Calculations on a neutral vacancy on the P sublattice in Mo5B2P (I4/mcm, tetragonal) (P-rich) with DFT (r2SCAN) yield a defect formation energy (no ionic relaxation) of 3.10 eV and a ΔM_net of 0.0 Bohr magnetons. Calculations on a neutral vacancy on the Si sublattice in LaCuSi (P6_3/mmc, hexagonal) (Si-rich) with DFT (r2SCAN) yield a defect formation energy (no ionic relaxation) of 2.81 eV and a ΔM_net of 0.0 Bohr magnetons. Calculations on a neutral vacancy on the Br sublattice in NbOBr2 (C2, monoclinic) (site 4c at 0.13 0.04 0.07, Br-rich) with r2SCAN+rVV10 yield a defect formation energy (no ionic relaxation) of 3.49 eV. With DFT (r2SCAN), we obtain for a neutral B vacancy in Nb2OsB2 (P4/mnc) (B-rich) a defect formation energy (no ionic relaxation) of 2.52 eV and a ΔM_net of 0.0 Bohr magnetons. With DFT (r2SCAN), we obtain for a neutral H vacancy in Zn(OH)2 (P212121) (site 4a at 0.03 0.14 0.84, H-rich) a defect formation energy (no ionic relaxation) of 3.03 eV and a ΔM_net of 1 Bohr magnetons. With DFT (r2SCAN), we obtain for a neutral Mg vacancy in Cu2MgSiSe4 (Pmn21) (Mg-rich) a defect formation energy (no ionic relaxation) of 3.26 eV and a ΔM_net of 0.0 Bohr magnetons. Calculations on a neutral vacancy on the C sublattice in TiTaC2 (P4/mmm, tetragonal) (site 1c at 0.5 0.5 0, C-rich) with DFT (r2SCAN) yield a defect formation energy (no ionic relaxation) of 1.47 eV and a ΔM_net of 0.0 Bohr magnetons. With DFT (r2SCAN), we obtain for a neutral vacancy on the Co sublattice in Fe7Co (I4/mmm, tetragonal) (Co-rich) a defect formation energy (no ionic relaxation) of 2.96 eV and a ΔM_net of -1 Bohr magnetons. Calculations on a neutral Pd vacancy in Y5Pd2In4 (Pbam) (Pd-rich) with DFT (r2SCAN) yield a defect formation energy (no ionic relaxation) of 2.18 eV and a ΔM_net of 0.0 Bohr magnetons. With DFT (r2SCAN), we obtain for a neutral vacancy on the Ni sublattice in ordered NiGe0.75Si0.25 (P2_1/m, monoclinic) (site 2e at 0.99 0.25 0.6, Ni-rich) a defect formation energy (no ionic relaxation) of 1.57 eV and a ΔM_net of 0.0 Bohr magnetons. Calculations on a neutral vacancy on the O sublattice in ordered PbZr0.5Ti0.5O3 (P4mm, tetragonal) (site 4d at 0.26 0.26 0.35, O-rich) with DFT (r2SCAN) yield a defect formation energy (no ionic relaxation) of 5.65 eV and a ΔM_net of 0.0 Bohr magnetons. Calculations on a neutral vacancy on the Co sublattice in NiAs-type CoSb (Co-rich) with DFT (r2SCAN) yield a defect formation energy (no ionic relaxation) of 0.30 eV and a ΔM_net of 0.2 Bohr magnetons.